Calculated properties

- third transition state in the aqueous cleavage of the Si-O bond of SiF3-OGe(OH)3 (a cluster model of SiGe's oxide) by HF, 3 further explicit waters, etchant at 1 mol/L, associative path; at this point: H transfer: ωB97M-V/SMD//B3LYP-D4 Si(central)–O(leaving) Wiberg index 0.45, IAO charge on the central Si atom 2.00 e, leaving-oxygen IAO charge -0.86 e